DFT results

Compound & Symmetry & Case & Method & Remark & Result \\
\hline
clean tungsten (110) surface & - & reaction MoOCl4 → MoOCl3* + Cl* at a full inhibitor layer of butanethiol (bound by BuSH → C4H9* + S* + ½ H2; 2.7 per nm²), surface cell area 1.48 nm² & rev-vdW-DF2//r²SCAN+rVV10 & not checked against measurements; an unconfirmed saddle; the inhibitors move aside, over an unknown barrier & apparent barrier (transition state vs. separated reactants) -1.62 eV; E$_a$ from the adsorbed state 0.38 eV \\
gas-phase dissociative ionization e⁻ + TaCl5(NCMe) → TaCl4(NCMe)⁺ + Cl + 2 e⁻ & - & NCMe: acetonitrile & PBE0-D3(BJ)//ωB97X-D3(BJ) & not checked against measurements & reaction threshold energy from thermochemistry at 0 K 9.99 eV \\
gas-phase reaction cyclo[C(CH(CH3)2)CH2CH2CH(CH3)CH2CH] → cyclo[C(CH(CH3)2)CHCH2CH(CH3)CHCH] + H2 & - & - & r²SCAN+rVV10//PBE0-D3(BJ) & the same calculation in ωB97M-V missed its lab check on main-group barriers & enthalpy barrier at 298 K for one step 233.8 kJ/mol \\
amorphous-phase ZrF$_4$ & - & reaction Zr* + 4 F* + 2 HCl(g) → Zr vacancy + ZrF2Cl2(g) + 2 HF(g) at a top Zr atom (originally bonded to 6 F), 1.39 nm² supercell & RPBE//r²SCAN+rVV10 & r2SCAN+rVV10 missed its lab check on which materials etch; one site of one small amorphous model & overall ΔE per removed atom 1.81 eV \\
amorphous In-Ga-Zn-O (In:Ga:Zn = 1:1:2) & - & In atom (neighbours O at 2.04, 2.10, 2.11 and 2.19 Å; H at 1.85 Å; nearest metal Zn at 2.91 Å; 1.85 Å from the defect) at interstitial H (charge 0; as H on metal; nearest metals Zn at 1.7 Å, In at 1.8 Å, Zn at 2.7 Å, Ga at 3.3 Å and In at 3.4 Å) & LAK on r²SCAN geometries & a learned potential made the glass; the structure isn't a minimum in HSE06; this form is never the stable one in HSE06 & integrated s spin density within the atom's PAW sphere -0.005 electrons; p-orbital spin population in the atom's PAW sphere 0.008 electrons; d-orbital spin population in the atom's PAW sphere 0.013 electrons \\
dissociation of adsorbed C$_2$H$_6$ into C$_2$H$_5$* and H* on Si-terminated NiSi$_2$(111) & - & - & rev-vdW-DF2 & not checked against measurements & ΔE$_{rxn}$ (species adsorbed separately) -0.42 eV \\
β-gallium sesquioxide & C2/m, no. 12 & As$_\text{O}$ defect, 3-coordinated O site shared by two Ga tetrahedra, net charge -1, arsenic shifted off the lattice site, phonon–carrier scattering omitted, N$_{defect}$ = 1×10^20 cm^-3, orientation-averaged & r²SCAN + T-matrix and Boltzmann transport & this method missed its lab check on dopants that give free carriers; the defect's scattering is probably a little low; probably a little high, from the phonon mesh & lattice thermal conductivity suppression (1 − κ$_L$/κ$_L$,0) at room temperature 27 %; increase in inverse thermal conductivity at room temperature 19 m K/kW \\
periclase (magnesium monoxide) & - & v$_\text{Mg}$ defect, charge state 0, S = 1, approximate D4h symmetry & DD-PBE0 on HSE06 geometries & HSE06, which gave the structure, may spread the hole too far & total magnesium spin population -0.03 electrons; total oxygen spin population 2.02 electrons \\
interstitial H in amorphous InGaZnO$_4$ (cooling rate of 3 × 10¹² K/s) & - & charge: -1, geometry: hydroxyl, O–Ga: 2.00 Å, O–In: 2.17 Å, H to next O: 1.77 Å & r²SCAN & a learned potential made the glass; this method's wavenumbers just missed their lab check & harmonic O-H stretching frequency 3270 1/cm; R_O-H 0.987 Å; Bader charge of H 0.60 e \\
reactant complex of the gas-phase ligand exchange AlH(CH3)2 + AlH(CH3)2 → AlH2(CH3) + Al(CH3)3 & - & multiplicity: singlet & ωB97X-D3(BJ) & - & aluminum–carbon distance for the bond that the reaction forms 3.87 Å; bond order (Mayer) of the Al–C bond formed on going from reactants to products 0.00 \\
an extra Rh atom in hydrogenated amorphous silicon nitride (SiN:H) with 20% H & - & charge +2, mean over cells' lowest sites & r²SCAN & this method missed its lab check; the glass is a bond-switching model; the guest binds to a flaw of the glass in some cells & minimum interatomic distance to Rh 1.61 Å \\
isolated neutral Co–Ir diatomic system & - & lowest state found, φ defined by V(r) = (Z_1Z_2e²/4πε_0r)φ(r) & scalar-relativistic r²SCAN & not checked against measurements & screening function at an interatomic distance of 0.8 Å 0.0109; screening function at an interatomic distance of 0.9 Å 0.00710 \\
gaseous InBrI⁻ & - & singlet, anion of: bromoiodoindium & ωB97X-D3(BJ) & - & r(In-Br) 2.672 Å; r(In-I) 2.864 Å; angle subtended at In by Br and I 98 degrees \\
H incorporated interstitially at a (101) twin boundary (TB) in MnP-type NiSi & - & 0.99 solute atoms/nm² & r²SCAN & not checked against measurements; a lower structure may exist & ΔE$_{seg}$, most stable site, referenced to the like site in bulk NiSi (negative for binding) -0.79 eV \\
gas-phase dissociative electron attachment e⁻ + MoCl(NMe2) → Mo(NMe2)⁻ + Cl & - & - & PBE0-D3(BJ)//ωB97X-D3(BJ) & not checked against measurements & reaction threshold energy from thermochemistry at 0 K 4.15 eV \\
hydroxyl-terminated α-Al$_2$O$_3$(0001), 15.3 bridging OH per nm² & - & reaction O-H* + SiH(NMe2)3 → O-SiH(NMe2)2* + HNMe2 (first ligand exchange), 1.37 nm² supercell & r²SCAN+rVV10 & this method missed its lab check on barriers & apparent activation energy (TS relative to the separated reactants) 0.68 eV; reverse barrier height with respect to the products in their adsorbed state 1.81 eV \\